NaMg2TiF8 (Cmmm) by r2SCAN+U => electron band mass 35.00 m_e